Mo(110), with half a layer of O in threefold hollows (2×1), gain peak (mostly the O-H stretch of OH bonded to three Mo) in the infrared difference spectrum (after less before, reacting groups only, field normal to the surface, 20 cm-1 line width) of the step H2O → OH* + H* (H2O dissociates at a bond to H), 1.1 nm² cell
functional: r2SCAN+rVV10
remark: such values missed their lab check in r2SCAN+rVV10; the product may have lower forms
harm. freq.: 3683 cm⁻¹

aqueous cleavage of the Sn-O bond of Sn(CH3)2(OH)-OSn(OH)2CH3 (a cluster model of a tin-oxo resist) by HF with H3O⁺, route starting with metal binding of the new group, in 1 M pre-associated etchant with 3 extra explicit solvent waters
functional: LC-ωPBE-D3(BJ)/SMD//B3LYP-D4
remark: this method missed its lab check; includes the metal's uptake of water; the metal may hold too few waters; forms with a further bridge, which can be much lower, were left out
relative Gibbs energy of the pre-reactive complex (25 °C, separated reactants as zero): -56.0 kJ/mol
Gibbs energy of activation for TS1 measured from the separated reactants (Sn-F formation and H transfer, 25 °C): -37.6 kJ/mol
G(intermediate) − G(separated reactants) at 25 °C (bond intact, new non-aqua ligand on the metal): -69.4 kJ/mol
free-energy barrier height of TS2 vs. free reactants (Sn–O made, Sn–O broken), 25 °C: -32.8 kJ/mol
ΔG of the product complex vs. separated reactants (25 °C): -55.3 kJ/mol

beta-gallia, complex formed by Al on the Ga site and Ca on the Ga site, charge +1, spin 1, on the Ga site with 6 O at a mean 2.00 Å and the Ga site with 6 O at a mean 2.00 Å, about C1 symmetry, nucleus: Ca with 6 O at 2.12 to 2.31 Å, part of the defect, 2.31 Å from the atom with the most spin
functional: HSE
net spin within the atom's Voronoi cell: -0.004 electrons
PAW-sphere s spin population of the atom: -0.002 electrons
d-orbital spin population in the atom's PAW sphere: -0.004 electrons

the product complex of the gas-phase ligand exchange MoO2I2 + TiCl4 → MoO2ClI + TiCl3I, singlet
functional: ωB97X-D3(BJ)
ΔS(298 K, 1 bar) relative to separated reactants: -173.7 J/(mol K)
d(O–Ti) of the additional bond between the reactants: 1.87 angstrom
Mayer bond order of the additional O–Ti bond between the two reactants: 0.76
sum of Hirshfeld atomic charges Σq over the fragment from reactant 1: 0.09 e

non-crystalline In-Zn oxide of metal composition In:Zn = 1:3, O atom (bonded to 2 In and 1 Zn; 2.57 Å from the defect) at interstitial H (charge +1; as a hydroxyl; nearest metals Zn at 2.4 Å, In at 2.5 Å, Zn at 2.5 Å, In at 2.6 Å and Zn at 3.0 Å)
functional: HSE06 on r2SCAN geometries
remark: such values missed their lab check; a learned potential made the glass
C_Q (e²qQ/h) of ¹⁷O: 4.94 MHz

Ce-substituted Pca2₁ ZrO₂, 6.25% of cation sites, epitaxially strained to the (001) plane of the polar phase at +3% biaxial strain, in its own lowest-energy orientation, single Zr₃₀Ce₂O₆₄ SQS
functional: GGA-PBEsol
remark: not checked against measurements
total energy difference with respect to the Pca2_1 ferroelectric film: -17.9 meV per formula unit

Σ5 (310)[001] symmetric tilt grain boundary of Cu3Au-type Al₃Sc with substitutional Zn on Sc sites, number of solute atoms per unit GB area = 1.89 nm⁻²
functional: LAK + Landauer transport
remark: the same calculation in r2SCAN missed its lab check on pure metals' clean boundaries; may not be converged
additional specific resistance due to the solute: -0.1 fΩ m²
area-specific resistance: 1.71 fΩ m²
average electron reflection coefficient: 49.7 %
Landauer G/A: 0.2904 ×10¹⁵ S/m²

α-Al2O3 (R-3c), Hf on Al's site next to La on Al's site, in its lowest form at each charge
functional: HSE
remark: not checked against measurements
relaxation volume ΔV_rel of the 0 charge state: 30.2 Å3

AlMe2(OiPr) adsorbed on Ge(100)-(2×1), with one Cl on each dimer atom, coverage 0.78 per nm², reacted: AlC5H13OCl (with Cl from the surface, on Ge)
functional: HSE06-D3//r2SCAN+rVV10
remark: not checked against measurements; counts from the monomer, though the vapour can be largely dimers; other products may be lower
E_ads for reactive adsorption from the gas phase (negative if exothermic): -1.04 eV

amorphous In-Ga-Zn oxide (In:Ga:Zn = 4:1:1), In atom (bonded to 6 O; 3.49 Å from the defect) at interstitial H (charge -1; as H on metal; nearest metals In at 1.8 Å, In at 3.1 Å, In at 3.4 Å, In at 3.5 Å and In at 3.5 Å)
functional: LAK on r2SCAN geometries
remark: such values missed their lab check, which had only other elements; a learned potential made the glass; usually not the lowest form at this charge
¹¹⁵In quadrupolar coupling constant C_Q: -197 MHz

2H-aluminium nitride, complex formed by Be on the Al site and Mg on the Al site, lowest formation energy configuration for each q
functional: r²SCAN
remark: not checked against measurements
relaxation volume ΔV_rel of the 0 charge state: 3.4 Å3
formation energy sensitivity to equibiaxial tensile strain in the (001) plane for the defect with charge 0, ∂E_form/∂ε: -38 meV/%
lowest slope of formation energy vs. tensile strain among defect orientations, uniaxial stress along [100], charge 0: -34 meV/%
strain sensitivity of the defect formation energy under [100] uniaxial tensile stress, signed maximum over orientations (q = 0): 6 meV/%

first transition state for In-N bond cleavage by F⁻ in the InN cluster model In(OH)₂(H₂O)-NHIn(OH)₂(H₂O) in water, 3 further explicit waters, etchant at 1 mol/L, a path on which the metal first binds the new group; at this point: In-F forms
functional: ωB97M-V/SMD//B3LYP-D4
WBI of the forming In–F bond: 0.10

non-crystalline Ga-Zn oxide of metal composition Ga:Zn = 5:1, O atom (bonded to 3 Ga; 2.87 Å from the defect) at an O vacancy holding one H (charge +1; as H on metal; the missing O was bonded to 3 Ga; nearest metals Ga at 1.6 Å, Ga at 2.0 Å, Ga at 3.0 Å, Ga at 3.1 Å and Zn at 3.3 Å)
functional: LAK on r2SCAN geometries
remark: such values missed their lab check; a learned potential made the glass; includes a lasting rearrangement of the glass
C_Q (e²qQ/h) of ¹⁷O: 5.61 MHz

ZrSiO4 (I41/amd), La on Zr's site next to interstitial H, charge +2, spin 1, about C1 symmetry, nucleus: Zr with 8 O at 2.05 to 2.31 Å, 8.31 Å from the atom with the most spin
functional: HSE
remark: the defect's images may have set the spin's place; the isotropic part lacks core polarization
⁹¹Zr anisotropic hyperfine coupling constant b (A∥ = a + 2b): -0.23 MHz

non-crystalline In-Ga oxide of metal composition In:Ga = 1:5, Ga atom (neighbours O at 1.89, 1.91, 1.93, 1.99 and 2.09 Å; nearest metal Ga at 2.94 Å; 4.52 Å from the defect) at an O vacancy holding one H (charge 0; as H on metal; the missing O was bonded to 3 Ga; nearest metals Ga at 1.8 Å, Ga at 2.1 Å, Ga at 2.1 Å, In at 3.2 Å and Ga at 3.4 Å)
functional: LAK on r2SCAN geometries
remark: a learned potential made the glass; it may ionize in a larger cell; this form is never the stable one in HSE06
integrated s spin density within the atom's PAW sphere: 0.006 electrons
p-orbital spin population in the atom's PAW sphere: 0.005 electrons
d-orbital spin population in the atom's PAW sphere: 0.001 electrons

β-ZrF₄ (100) facet, reaction Zr* + 4 F* + NMe3(g) → Zr vacancy + ZrF4(NMe3)(g) at a top Zr atom (originally bonded to 6 F), surface area of 1.54 nm² per cell
functional: rev-vdW-DF2//r2SCAN+rVV10
remark: not checked against measurements
energy of the overall reaction per atom removed: 1.51 eV